| Formula | Space group | System | Method | Fermi velocity averaged over the Fermi surface [×10⁵ m/s] |
|---|---|---|---|---|
| Rh₂Ga₉ | Pc, monoclinic | r2SCAN-optimized geometry with lattice parameters b < a < c | r2SCAN with spin–orbit coupling | 5.47 |